Calculated properties

ωB97M-V//ωB97X-D3(BJ) predicts that the gas-phase dissociative electron attachment e⁻ + Nb(tBu)F4 → Nb(tBu)F3 + F⁻ (remark: not checked against measurements) has a thermodynamic threshold (T = 0 K) of 1.95 eV.
HSE06 gives the chlorine–hydrogen complex (Cl_O–H_i) in m-ZrO2 (charge -1, spin 1/2, on the O site with 3 Zr at a mean 2.09 Å, about C1 symmetry, nucleus: O with 4 Zr at 2.12 to 2.27 Å, 2.12 Å from the atom with the most spin) a ¹⁷O isotropic hyperfine coupling constant of 1.44 MHz, a uniaxial hyperfine constant b of the oxygen-17 nucleus (A∥ = a + 2b) of -6.18 MHz, an eQV_zz/h at the ¹⁷O nucleus of -0.46 MHz, an EFG asymmetry parameter η of 0.58, a Voronoi atomic spin population ρ of 0.063 electrons and a l = 1 component of the spin population in the atom's PAW sphere of 0.015 electrons.
a mean-field microkinetic model on RPBE//rev-vdW-DF2 (worse than guessing on published processes) predicts that molybdenum thermal ALD on the Mo(111) surface by alternating Mo(CO)6 and HCOOH pulses (doses: 10 Pa for 2 s then 100 Pa for 10 s, with 5 s purges) (remark: this model missed its lab check; the model has no sink for the precursor's carbon, so any that stays limits growth; saturation is unsure, as dense layers rebuild the surface; self-limited growth, with solid Mo2C favoured) has a net Mo growth per cycle at 100 °C of 0.58 atoms/nm² and a net Mo growth per cycle at 200 °C of 7.4 atoms/nm².
HSE06 ΔSCF on r2SCAN geometries gives the metal atom (of those within 4 Å) whose 1s level changes most at interstitial H (charge +1) in amorphous InGaZnO4 (remark: not checked against measurements; a learned potential made the glass; some sites include a lasting rearrangement of the glass) a Ga 2p binding energy shift scatter (1σ, 26 sites where the selected atom is Ga) of 0.25 eV and an In 3d binding energy shift scatter (1σ, 13 sites where the selected atom is In) of 0.34 eV.
r2SCAN+rVV10 gives an unsupported ultrathin film of alpha-phase Al2O3 (corundum, R-3c) consisting of 8 cation layers parallel to (01-12) (indexed on a 4.8 × 4.8 × 13.0 Å cell, with 1 × (O replaced by 2 Cl) on each face per 24 Å² cell) (remark: not checked against measurements) a deviation of the cation interplanar spacing d_1,2 from its bulk value (planes indexed from the surface, averaged over the two film surfaces) of 32.8 %, a deviation of the cation interplanar spacing d_2,3 from its bulk value (planes indexed from the surface, averaged over the two film surfaces) of -1.5 %, a deviation of the cation interplanar spacing d_3,4 from its bulk value (planes indexed from the surface, averaged over the two film surfaces) of 0.5 % and a deviation of the cation interplanar spacing d_4,5 from its bulk value (planes indexed from the surface, averaged over the two film surfaces) of -0.3 %.
r2SCAN+rVV10//rev-vdW-DF2 gives surface decomposition of CH3CCHCCH2* to CH3CCHCCH* + H* on the Al termination of NiAl(100) (remark: the same calculation in rev-vdW-DF2 missed its lab check) an energy barrier for the surface reaction from the adsorbed initial state of 1.11 eV.
r2SCAN+rVV10//rev-vdW-DF2 predicts that the reaction CHCCCHCO* → CHCCCH* + CO* on Rh(100) (remark: not checked against measurements) has a ΔE of reaction with adsorbates at infinite separation of -0.85 eV.
G0W0@ωB97X-D3(BJ)//ωB97X-D3(BJ) predicts that gaseous Mo(CO)5(N2) (name: pentacarbonyl(dinitrogen)molybdenum) (remark: not checked against measurements) has an ionization energy of occupied level 1, counted from the highest, degenerate levels grouped of 8.1 eV, an ionization energy of occupied level 2, counted from the highest, degenerate levels grouped of 8.3 eV, an ionization energy of occupied level 3, counted from the highest, degenerate levels grouped of 13.8 eV, an ionization energy of occupied level 4, counted from the highest, degenerate levels grouped of 14.3 eV, an ionization energy of occupied level 5, counted from the highest, degenerate levels grouped of 15.3 eV and an ionization energy of occupied level 6, counted from the highest, degenerate levels grouped of 15.4 eV.
rev-vdW-DF2 gives SiH4* → SiH3* + H* on CoSi(100) (Co/Si-terminated) with 3.2 nm⁻² of preadsorbed N,N'-dimethylacetamidinate (1.56 nm² cell, Me-amd: N,N'-dimethylacetamidinate) (remark: this method missed its lab check on clean surfaces' barriers; it may split as it lands; the layer has a lower arrangement that the search missed) an energy barrier for the surface reaction from the adsorbed initial state of 0.32 eV.
r2SCAN+rVV10 gives the polar Pca2₁ phase of ZrO2 with 18.8 cat.% Tb and compensating vacancies on 4.69% of O sites (stress-free, one quasi-random Zr26Tb6O61 cell) (remark: not checked against measurements; the polar phase is strongly distorted; a more distorted form of the stress-free polar phase is lower) an average ion-clamped dielectric constant ε∞ of 4.84.
r2SCAN gives a niobium-on-barium substitution in tetragonal perovskite BaTiO3 (remark: the perfect host is probably unstable at 0 K) a Bader charge of the Nb atom in charge state +3 of 2.78 e.
r2SCAN gives an O atom (bonded to 3 In; to 4 In without the defect; 3.64 Å from the defect) at an O vacancy holding two H (charge 0; as two H on metals; the missing O was bonded to 2 In and 1 Ga; nearest metals In at 1.8 Å, Ga at 2.0 Å, In at 2.9 Å, Zn at 3.1 Å and In at 3.3 Å) in a-In–Ga–Zn–O with cation ratio In:Ga:Zn = 3:1:1 (remark: such values missed their lab check; a learned potential made the glass; includes a lasting rearrangement of the glass) an oxygen-17 quadrupolar coupling C_Q of 3.42 MHz and an EFG asymmetry parameter η of 0.12.
LAK on r2SCAN geometries gives an O atom (bonded to 3 In and 1 Zn; 3.84 Å from the defect) at interstitial H (charge -1; as H on metal; nearest metals In at 1.8 Å, In at 1.9 Å, In at 2.1 Å, Zn at 3.1 Å and In at 3.4 Å) in a-InZnO (In:Zn = 5:1) (remark: such values missed their lab check; a learned potential made the glass; the structure isn't a minimum in HSE06; usually not the lowest form at this charge; the sign means little, as η is near 1) an oxygen-17 quadrupolar coupling C_Q of -1.75 MHz.
r2SCAN + T-matrix and Boltzmann transport gives a chromium-on-indium substitution in InAs (charge +1, 2 unpaired electrons, no free-carrier scattering, 1e20 defects/cm³) (remark: this method missed its lab check on dopants that give free carriers; the defect's scattering is probably a little low; leaves out scattering by the defect's spin or reorientation; the host's gap nearly or wholly closes in this functional) a lattice thermal conductivity at 300 K with defect scattering from force-constant changes only of 17.5 W/m-K.
r2SCAN gives a Ga atom (with a share of the trapped electrons; neighbours O at 1.93, 1.98, 2.03 and 2.31 Å; nearest metal In at 2.86 Å; 1.43 Å from the defect) at an O vacancy (charge 0; the missing O was bonded to 1 In and 2 Ga; nearest metals Ga at 1.4 Å, In at 1.7 Å, Ga at 2.6 Å, Ga at 3.5 Å and Ga at 3.5 Å) in a-InGaO (In:Ga = 1:5) (remark: a learned potential made the glass; includes a lasting rearrangement of the glass) an increase in s-electron count within the atomic sphere relative to the same atom without the defect of 0.12.
PBEsol gives interfacial Zr at coincident Cu(111)/Ti(0001) (one solute atom per 0.66 nm², matched at 4:3 surface cells, rotated by 30°, Ti strained by -0.6% and -0.6%) (remark: the same calculation in r2SCAN missed its lab check; an idealized interface, with no sites tried inside the Ti; the conductor would break within itself first) a Rice-Wang strengthening energy per solute atom (positive = strengthening, negative = embrittling), solute remaining on the Ti surface of 0.49 eV.
r2SCAN predicts that nitrogen substituting for oxygen near the interface of amorphous Al2O3 on amorphous InGaZnO4 (6.6 Å into the amorphous InGaZnO4 from interface 2, at a site bonded to 2 Ga + 1 In + 1 Zn, Fermi level at the VBM of amorphous InGaZnO4, against N2 molecules and O2 molecules) (remark: one site in one model; includes a wider rearrangement of the stack; not converged with the cell's size; an unsure charge correction; its depth differs with its charge; not checked against measurements) has a formation energy (q = +2) of 2.84 eV.
r2SCAN predicts that an In atom (neighbours O at 2.05, 2.11, 2.12, 2.22 and 2.41 Å; nearest metal Zn at 3.01 Å; 2.38 Å from the defect) at interstitial H (charge +1; as a hydroxyl; nearest metals In at 2.4 Å, Zn at 2.4 Å, In at 2.7 Å, Zn at 2.7 Å and In at 2.7 Å) in a-InZnO (In:Zn = 1:1) (remark: not checked against measurements; a learned potential made the glass; without the cell's charged background, about 0.2 eV higher per unit of positive charge; with the core hole its sign may differ) has a ΔEB(In 1s, initial state) with respect to the pristine-film In average of 0.33 eV and a defect-induced initial-state shift in the In 1s binding energy of the same atom of 0.46 eV.
r2SCAN predicts that a Zn atom (bonded to 3 O at 1.86 to 1.94 Å) in a-InZnO (In:Zn = 1:5) (defect-free, quenched sample 4) (remark: such values missed their lab check; a learned potential made the glass) has a ⁶⁷Zn quadrupole coupling constant (C_Q) of 52.4 MHz and an EFG asymmetry parameter η of 0.43.
RPBE on r2SCAN geometries predicts that a chromium-on-silicon substitution in Ti5Si3 (#193) (remark: not checked against measurements) has a dissolution energy of Cr with elemental bulk Cr and Si as reference states of 2.92 eV.
r2SCAN-D4//ωB97X-D3(BJ) predicts that the gas-phase ligand-exchange reaction Hf(CH3O)4 + SiH3N(CH3)2 → Hf(N(CH3)2)(CH3O)3 + SiH3OCH3 (remark: not checked against measurements; the saddle lies below the separated products; part of the path wasn't followed, so the barrier may be higher) has a 298 K enthalpy of the transition structure on the singlet PES relative to infinitely separated reactants of 20.2 kJ mol⁻¹.
r2SCAN ΔSCF gives a chromium-on-titanium substitution in tetragonal SrTiO3 (charge +2, atom: Ti with 6 O at 1.82 to 2.21 Å, 3.9 Å from the defect) (remark: such values missed their lab check, which had only other elements; metastable, as the same atoms form a lower defect) a Ti 2p binding energy shift with respect to the pristine bulk of -0.06 eV, an initial-state contribution to the Ti 2p core-level shift relative to the perfect crystal of -0.14 eV and a final-state contribution to the Ti 2p core-level shift relative to the perfect crystal of 0.08 eV.
optB88-vdW//rev-vdW-DF2 predicts that CH3CHCH2* → CH2CHCH2* + H* on δ-Ni2Si(100) (b < a < c), Ni-terminated, 13.4 Si nm⁻² precoverage (1.05 nm² cell) (remark: the same calculation in rev-vdW-DF2 missed its lab check on clean surfaces' barriers; the surface itself rearranges; the barrier may be too high, as the path starts above the reactants' lowest state) has an energy barrier for the surface reaction from the adsorbed initial state of 1.52 eV and an Ea,rev (from separately adsorbed products) of 1.43 eV.
HSE06 gives a regular O atom (as a self-trapping site) near the interface of amorphous HfO2 on amorphous InGaZn4O7 (3.6 Å into the amorphous HfO2 from interface 2, at a site bonded to 3 Hf) (remark: one site in one model) a net spin polarization N↑ − N↓ in charge state +1 of 1 μB and a largest atomic Hirshfeld spin population, on O, charge state +1 of 0.80 μB.